Calculated properties

Q: What does r2SCAN+SOC give for substitutional Zn on the Al site (site 2 of 4) in TiWPt₂Al₄ (space group Pmm2, #25) (1/16 substitution) (remark: doubtful: it includes the strain energy of another functional's geometry)?
A: The substitutional energy is 0.58 eV.

Q: What does DFT-PBEsol give for Cr₅Co (space group Cmmm, #65) (remark: doubtful)?
A: The average volume per atom is 11.1 Å³/atom.

Task: estimate the PET-OMat-S (machine-learned potential) result for ordered Al₀.₃₇₅In₀.₁₂₅Ga₀.₅P₀.₇₅Sb₀.₂₅ (space group Pm, #6).
Answer: polycrystalline longitudinal sound velocity 5.350 km s⁻¹, transverse elastic wave velocity in the polycrystal 3.057 km s⁻¹ and Debye temperature derived from elastic moduli 352.6 K

Task: estimate the DFT-r2SCAN result for a (112̄0)-oriented Zn₃Al surface (space group R3̄m, #166) (film thickness 5.6 Å).
Answer: surface energy σ 0.85 J m⁻²

Q: What does DFT-r2SCAN give for substitutional Si on the Cr site (6-fold site) in C14 TiCr₂ (space group P6₃/mmc, #194) (1/24 substitution)?
A: The substitutional energy is -1.90 eV.

Q: What does DFT-PBEsol give for the neutral C vacancy (next to 2 Ta and 4 Ti) in TaTi₃C₄ (space group Cmmm, #65) (periodic cell with 32 atoms)?
A: The electronic density of states near the Fermi level (within about 0.4 eV) is 0.235 states/eV per atom.

Q: What does DFT-r2SCAN give for Al substituting for Zn (site 1 of 2) in Mg3Cd2Zn2O7 (space group Cm) (1 in 6)?
A: The lattice parameter along the a axis is 10.95 Å, the b-axis length is 3.288 Å, the length of lattice vector c is 10.07 Å, the average distance from the dopant site to its 4 nearest neighbors is 1.790 Å and the volume change per atom is -0.402 %.

Q: What does DFT-r2SCAN give for SnCd₂HgSe₄ (space group I4̄, #82)?
A: The average volume per atom is 31.3 Å³/atom.